DFT results

PET-MAD-S 1.6 (machine-learned potential) run on GaAlIn₂P₂Sb₂ (space group Cm) finished: cell volume per atom = 27.1 Å3/atom
rMS-RPBEl run on RuMoP (space group P6̄2m) finished: cell volume per atom = 13.5 Å3/atom
r2SCAN run on SnGaNi (space group F4̄3m) (remark: without LO-TO splitting) finished: highest optical phonon frequency at Γ = 204 cm-1
PBEsol run on Nb2AsP (space group Pc), +5.4% shear strain between [100] and [010] finished: calculated band gap E_g = 0.00 eV